Calculated properties

| compound | symmetry | method | mean spacing of the layers [Å] |
|---|---|---|---|
| TaPtAs2Br2 | Pm | PBE+D3(BJ) | 6.938 |